Compound	System	Method	Remark	Result
tetragonal ZrO2 (P42/nmc) whose cation sites are 12.5% Y and 6.25% Ce and whose O sites are 3.12% vacant for charge compensation	stress-free, one quasi-random Zr26Y4Ce2O62 cell	r²SCAN	not checked against measurements; the tetragonal cell is distorted, and is tetragonal only on average	mean optical permittivity 5.03
free-standing (101) slab of polar orthorhombic (Pca21) ZrO2 with 8 cation layers	polar axis c, with 1 × (O replaced by N on the positive face and O replaced by F on the negative face) per 37 Å² cell	r2SCAN+rVV10	not checked against measurements	effective coordination number in cation layer 7 (counted from the polarization's positive face) 6.5; effective coordination number in cation layer 8 (counted from the polarization's positive face) 5.1
gallium–mercury neutral-atom pair in isolation	lowest electronic state found, the interaction energy over the bare nuclei's repulsion	scalar-relativistic r2SCAN	not checked against measurements	screening function (0.8 Å apart) 0.0118; screening function (0.9 Å apart) 0.00821; screening function (1 Å apart) 0.00579; screening function (1.1 Å apart) 0.00403; screening function (1.2 Å apart) 0.00280; screening function (1.3 Å apart) 0.00194
second transition state in the aqueous oxidation of the Si-H bond of Si(SiH3)(CH3)(OH)-H (a cluster model of silicon with carbon) by HO2⁻	3 further explicit waters, etchant at 1 mol/L, multistep oxidation; at this point: H-O forms, Si-H breaks, O-O breaks and H transfer	ωB97M-V/SMD//B3LYP-D4	-	Si-H Wiberg bond order (bond to the leaving group) 0.53; intrinsic atomic orbital charge on the central Si 1.20 e; intrinsic atomic orbital charge on the leaving H -0.21 e
vapor-phase elimination of atomic Br from CoClBr2 to give CoClBr	-	B2GP-PLYP-D3(BJ)//ωB97X-D3(BJ)	not checked against measurements	bond dissociation energy at 0 K 1.23 eV
clean, distorted cubic TaN(100) surface	F atom (in F2S; bonded to S; one of 2 alike) of reacted SF6 (split into F2S (on Ta) and 4 × F (on Ta)), coverage 0.65 per nm²	r2SCAN ΔSCF on r2SCAN+rVV10 geometries	not checked against measurements; the thin slab distorts; the surface is metastable, as it has a lower form; the slab is probably too thin, so it may be 0.4 eV off; other products may be lower	core-level F 1s binding-energy shift (relative to F bonded to S in gaseous SF6, after adding the adsorbate-free surface's work function) -5.50 eV; initial-state part of the F 1s shift (relative to F bonded to S in gaseous SF6, after adding the adsorbate-free surface's work function) -1.52 eV; final-state (screening) part of the F 1s shift (relative to F bonded to S in gaseous SF6, after adding the adsorbate-free surface's work function) -3.98 eV
F interstitial in amorphous Ga-Zn-O (Ga:Zn = 2:1)	charge -1, as a fluoride ion, with F bonded to Ga at 2.05 Å, Ga at 2.05 Å	r²SCAN	a learned potential made the glass	highest harmonic wavenumber of the defect's atoms, with the host held 400 cm-1; Bader charge of that F -0.81 e
gaseous TaH2F	name: fluorodihydridotantalum	ωB97X-D3(BJ)	-	harmonic wavenumber (mode 1 of 6 in ascending order) 318 cm-1; harmonic wavenumber (mode 2 of 6 in ascending order) 387 cm-1; harmonic wavenumber (mode 3 of 6 in ascending order) 624 cm-1; harmonic wavenumber (mode 4 of 6 in ascending order) 756 cm-1; harmonic wavenumber (mode 5 of 6 in ascending order) 1818 cm-1; harmonic wavenumber (mode 6 of 6 in ascending order) 1849 cm-1